1. trigonal YScAu<sub>2</sub>Ge<sub>2</sub> [P3m1, trigonal], biaxial ε<sub>∥</sub> = -0.8%, (0001) plane: DFT-HSE06 calculated E<sub>gap</sub> 0.0 eV
2. cubic InAl<sub>3</sub>As<sub>4</sub> [P-43m, cubic], +1.6% uniaxial deformation along [001], cell otherwise fixed: DD-r²SCANH calculated E<sub>gap</sub> 2.2 eV
3. tetragonal Li<sub>3</sub>Ag<sub>3</sub>In<sub>2</sub>Al<sub>4</sub>Se<sub>12</sub> [I-4, tetragonal]: M06-SX calculated E<sub>gap</sub> 2.8 eV
4. rhombohedral LiAgPb<sub>2</sub>I<sub>6</sub> [R3, rhombohedral], pressurized to 8 GPa: r²SCAN+SOC calculated E<sub>gap</sub> 1.9 eV
5. monoclinic Cu<sub>5</sub>In [C2/m, monoclinic]: sX-LDA calculated E<sub>gap</sub> 0.0 eV
6. Cu3AuI4 [P-43m]: DFT-PBEsol calculated E<sub>gap</sub> 0.6 eV
7. HfZrVN3 [P3m1], on the lattice of HfZrTiN3: DFT-r2SCAN calculated E<sub>gap</sub> 0.0 eV
8. Hf<sub>2</sub>PbC MAX phase: DFT (LDA) calculated E<sub>gap</sub> 0.0 eV
9. RhCuAl6 [P4/mmm]: OFR2 calculated E<sub>gap</sub> 0.0 eV
10. monoclinic SbGaTe<sub>3</sub> [P2<sub>1</sub>/m, monoclinic]: HSE06+D3(BJ) calculated E<sub>gap</sub> 0.7 eV
11. monoclinic Mg<sub>3</sub>PBr<sub>3</sub> [Pm, monoclinic]: vdW-DF2 calculated E<sub>gap</sub> 1.7 eV
12. monoclinic NbSi<sub>3</sub>C<sub>4</sub> [Cm, monoclinic]: DFT-HSE06 calculated E<sub>gap</sub> 0.0 eV
13. monoclinic Mg<sub>2</sub>Al<sub>3</sub>InO<sub>8</sub> [Cm, monoclinic]: DFT-r2SCAN calculated E<sub>gap</sub> 4.1 eV
14. tetragonal CGe<sub>2</sub>Si<sub>5</sub> [I-42m, tetragonal], [110], [001] shear strain component = +0.75%: evGW0@r²SCAN calculated E<sub>gap</sub> 0.8 eV
15. cubic K<sub>2</sub>TaBiO<sub>6</sub> [Fm-3m, cubic]: TM calculated E<sub>gap</sub> 0.8 eV
16. monoclinic Na<sub>2</sub>AuCoO<sub>4</sub> [Cm, monoclinic], biaxial ε<sub>∥</sub> = -0.75%, (100) plane: WC calculated E<sub>gap</sub> 0.6 eV
17. tetragonal SrCaMo<sub>2</sub>O<sub>8</sub> [I-4, tetragonal]: mTASK calculated E<sub>gap</sub> 4.7 eV
18. CsRb2KS2 [P-4m2]: DFT-HSE06 calculated E<sub>gap</sub> 2.9 eV
19. tetragonal TaZnGaGe [I-4m2, tetragonal]: HISS calculated E<sub>gap</sub> 0.0 eV
20. trigonal W<sub>2</sub>TiSi<sub>2</sub>C<sub>5</sub> [P3m1, trigonal]: optB88-vdW calculated E<sub>gap</sub> 0.0 eV
21. monoclinic Sc<sub>2</sub>SnGeO<sub>7</sub> [Cm, monoclinic]: MGGAC calculated E<sub>gap</sub> 4.7 eV
22. rhombohedral Ba<sub>4</sub>N<sub>2</sub>ClI [R-3m, rhombohedral]: DFT-r2SCAN calculated E<sub>gap</sub> 1.3 eV
23. monoclinic HfO<sub>2</sub> [P2<sub>1</sub>/c, monoclinic]: WC calculated E<sub>gap</sub> 4.0 eV [lab value: band gap 5.7 eV (monoclinic)]
24. In2Se5 [I4/m]: DD-r²SCANH calculated E<sub>gap</sub> 2.1 eV
25. tetragonal Ti<sub>2</sub>RhSi<sub>2</sub> [P4/mbm, tetragonal]: HISS calculated E<sub>gap</sub> 0.0 eV
26. chalcopyrite CuGaSe<sub>2</sub>, +1.6% uniaxial deformation along [100], cell otherwise fixed: DFT-HSE06 calculated E<sub>gap</sub> 1.3 eV [lab value: unstrained CuGaSe2 (chalcopyrite, I-42d): band gap 1.68 eV (300 K)]
27. Mg2HgZnSe4 [I-42m]: mBEEF calculated E<sub>gap</sub> 1.8 eV
28. tetragonal Rb<sub>2</sub>WOCl<sub>5</sub> [I4mm, tetragonal]: HSEsol calculated E<sub>gap</sub> 0.0 eV
29. rhombohedral Pb<sub>2</sub>Zn<sub>2</sub>Se<sub>3</sub>Te [R3m, rhombohedral]: DFT-HSE06 calculated E<sub>gap</sub> 1.1 eV
30. monoclinic CdSbI [P2<sub>1</sub>/m, monoclinic]: rVV10 calculated E<sub>gap</sub> 0.0 eV
31. rhombohedral RaGa<sub>2</sub>H<sub>6</sub> [R3m, rhombohedral]: r²SCAN+D3(BJ) calculated E<sub>gap</sub> 3.0 eV
32. monoclinic MgZnPbSnS<sub>4</sub> [P2/m, monoclinic], -1.2% axial strain in the [010] direction: DFT-HSE06 calculated E<sub>gap</sub> 0.4 eV